Computed values

r2SCAN meta-GGA gives a neutral vacant Mg site (site 3 of 4) in Mg7La (P4/mmm, #123) ((001) biaxial strain ε = +2%, 64-atom cell, La-rich limit) (remark: doubtful: it includes the strain energy of another functional's geometry) a formation enthalpy of 0.3 eV.